Calculations on monoclinic FeSeS [P2/m, monoclinic] ((1,1) superlattice) with DFT-PBEsol yield a density of 6.347 g/cm³, a mean distance to the nearest neighbour of 2.255 Å, a lattice constant a of 4.580 Å, a lattice constant b of 3.452 Å, a lattice constant c of 5.530 Å and a β of the conventional cell of 92.54 °.
Calculations on monoclinic SnPbS2 [P2_1/m, monoclinic] ((4,4) superlattice) with HSE06@PBE yield a computed band gap of 1.38 eV. As measured, SnPbS2 (Pnma) has an optical gap of 1.05 eV.